Computed values

Compound, Symmetry, Theory, Remark, Magnetic moment per atom [μB per atom]
orthorhombic O5Sc2Sn2, #54, r²SCAN+rVV10, -, 0.0
tetragonal TaTe4 (tantalum tetratelluride), #125, r²SCAN+rVV10, the magnetic order is undecided, 0.0
monoclinic Al2BaO6Te, #6, DFT-r2SCAN, -, 0.0
monoclinic AgAuCuNaS2, #13, DFT-r2SCAN, -, 0.0
orthorhombic Cu3LaO6, #66, DFT-r2SCAN, -, 0.0
monoclinic Au2Cu3Ti, #12, DFT-r2SCAN, -, 0.0
orthorhombic S4Si3, #65, r²SCAN+rVV10, -, 0.0
orthorhombic CuIn2LiTe4, #17, r²SCAN+rVV10, -, 0.0
tetragonal AlFe6Ge, #123, DFT-r2SCAN, -, 1.8
rhombohedral Ge7H18O23, #146, HSE06+D3, -, 0.0
monoclinic In3Ni2Sc4Si, #6, DFT-r2SCAN, -, 0.0
triclinic BF6Ni, #2, r²SCAN+U, -, 0.0
orthorhombic HNaO4SiZn, #19, DFT-r2SCAN, -, 0.0
tetragonal AlMn2Pt2, #139, DFT-r2SCAN, -, 0.0
orthorhombic RhY, #63, DFT-r2SCAN, -, 0.0
orthorhombic Mn2Rh2S5, #29, r²SCAN+U, -, 0.0
Ta3W, P4/nmm, DFT-r2SCAN, -, 0.0
orthorhombic CoIn2Y, #51, DFT-r2SCAN, the magnetic order is undecided, 0.4
orthorhombic AlSi, #51, DFT-r2SCAN, -, 0.0
tetragonal Al3Cu2Ni8Ta2Zn5, #123, DFT-r2SCAN, the magnetic order is undecided, 0.0
trigonal AgRuS3, #156, r²SCAN+rVV10, the magnetic order is undecided, 0.0
cubic NiO7W2, #205, r²SCAN+U+rVV10, -, 0.0
monoclinic As2In4Se3, #4, r²SCAN+rVV10, -, 0.0
monoclinic O5Sc3, #12, DFT-r2SCAN, -, 0.0
V4MnNi10, Immm, DFT-r2SCAN, -, 0.0
orthorhombic Be5N4Zn, #59, DFT-r2SCAN, -, 0.0
rhombohedral RuO3 (ruthenium(VI) oxide), #167, r²SCAN+rVV10, the magnetic order is undecided, 0.0
triclinic Fe3O12Si4, #2, r²SCAN+U, -, 0.0
monoclinic CdHfLi2MgO5, #8, DFT-r2SCAN, -, 0.0
cubic Fe2Sc3, #213, DFT-r2SCAN, -, 0.5
Be6Al2O9, P-31m, DFT-HSE06, -, 0.0
cubic AlB3N4, #215, DFT-r2SCAN, -, 0.0